| formula | symmetry | theory | electron density-of-states effective mass [m0] | electron effective density of states (Nc) at 300 K [cm^-3] | splitting between the lowest and second-lowest conduction bands [eV] | mh [m0] | hole DOS mass mdh [m0] | effective density of states in the valence band at 300 K [cm^-3] |
|---|---|---|---|---|---|---|---|---|
| RbNa2SbCl6 | #146 | r2SCAN+rVV10 | 1.6 | 5.2e+19 | 0.23 | 19 | 21 | 2.4e+21 |
| Ag2TeF6 | #136 | r²SCAN | 5.2 | 3e+20 | 0.00 | 2.4 | 5.6 | 3.3e+20 |